DFT results

PET-OMat-S (machine-learned potential) predicts that AlIn4CuS8 [P-42m] has a formation energy of -0.63 eV per atom.